DFT results

r2SCAN+U run on Mn2SiO5 (P-1) finished: elastic shear modulus = 71 GPa, E-modulus = 181 GPa